| Formula | Symmetry | System | Theory | Remark | Result |
|---|---|---|---|---|---|
| ordered Ta0.5Nb0.5Sb | P1 | Cm site ordering | GGA-PBE | - | calculated band gap 0.00 eV |
| titanium germanide (TiGe) | P63/mmc | - | GGA-PBE | doubtful | volume 21.7 Å³/atom |
| SnGeBi4Te8 | - | sheet | GGA-PBEsol | - | electron affinity 4.33 eV |
| Pd-Au compound PdAu7 | Cmmm | - | GGA-PBEsol | - | energy of formation -0.03 eV/atom |
| I1 P1 Zn2 | P3m1 | - | LDA | - | energy of formation -0.30 eV/atom |
| tantalum tungsten carbide (Ta2WC3) | C2/m | uniaxially strained by +1.2% along [010] | GGA-PBEsol | - | lattice constant a 13.56 Å; lattice constant b 3.157 Å; lattice constant c 6.189 Å; density 14.97 g/cm³; mean distance to the nearest neighbour 2.193 Å; shortest distance from Ta to its first shell of neighbours 2.191 Å |
| MgZn2O3 | Cm | Cm order with 44% unlike pairs | rigid-ion Morse (force field) | - | volume 11.8 Å³/atom |
| rock-salt YSe | Fm-3m | -1.2% equibiaxial strain in (001) | LDA | - | density of states within about 0.2 eV of the Fermi level 0.460 states/eV per atom; mean Fermi velocity 8.877 10⁵ m/s; energy relative to the unstrained cell 5.450 meV/atom; mean in-plane stress, positive in tension -3.300 GPa |
| ordered TiVSi1.5Ge0.5 | Pm | - | PW91 | - | density of states within about 0.2 eV of the Fermi level 0.704 states/eV per atom |
| ordered ReS1.25Se0.75 | Pm | - | PBE+D3(BJ) | - | mean distance from the Re site to its 6 nearest neighbours 2.456 Å |
| CdCuF3 | P2/m | - | GGA-PBE | - | mean distance from the Cd site to its 6 nearest neighbours 2.272 Å |
| W3MoSe7Te | P3m1 | - | LDA | doubtful: it includes the strain energy of another functional's geometry | energy of formation -0.54 eV/atom |
| ruthenium iridium nickel silicide (RuIr3Ni2Si3) | P3m1 | - | MACE-MPA-0 (machine-learned potential) | - | shear modulus (Hill average) 36.81 GPa; Young's modulus (Hill average) 103.7 GPa; elastic constant C11 260.1 GPa; elastic constant C12 186.7 GPa; elastic constant C13 159.1 GPa; elastic constant C33 205.7 GPa |
| Hf3 N1 O4 Zr2 | R3m | - | vdW-DF | doubtful: it includes the strain energy of another functional's geometry | energy of formation -2.14 eV/atom |
| Y3AlN4 | R-3m | on the lattice of Y3ScN4 | GGA-PBE | - | mean distance to the nearest neighbour 2.388 Å; mean distance from the Al site to its 6 nearest neighbours 2.283 Å |
| InGa3Al2N6 | Cm | +1.5% biaxial strain in the (001) plane | PET-OMat-S (machine-learned potential) | - | volume 12.2 Å³/atom |
| orthorhombic CsPbBr3 | Pnma | - | GGA-PBE | - | energy of formation -1.41 eV/atom |
| SnSi3 | P3m1 | +1.6% uniaxial strain along [11-20], other dimensions held | PBE0 | doubtful: it includes the strain energy of another functional's geometry | energy relative to the unstrained cell -2.662 meV/atom |
| barium scandium niobium oxide (Ba2ScNbO6) | P4/mmm | uniaxially strained by +0.5% along [110] | GGA-PBE | - | calculated band gap 0.54 eV |
| Mo1 S3 Sb1 | P3m1 | - | rev-vdW-DF2 | - | density of states within about 0.2 eV of the Fermi level 0.511 states/eV per atom |
| Eu3Pd4In4 | I-43m | - | MACE-MPA-0 (machine-learned potential) | - | volume 25.5 Å³/atom |
| C1 O4 Si1 | P21 | -1.2% equibiaxial strain in (001) | WC | - | calculated band gap 6.44 eV |
| Cl2 P2 Sc1 Ta1 | R-3m | cell parameters taken from GdTaP2Cl2 | GGA-PBE | - | mean distance to the nearest neighbour 2.610 Å; mean distance from the Sc site to its 8 nearest neighbours 2.961 Å |
| Ge2 Hf1 O8 Sn1 | Cm | - | r²SCAN | doubtful | hole mass (harmonic mean over directions) 5.323 m_e |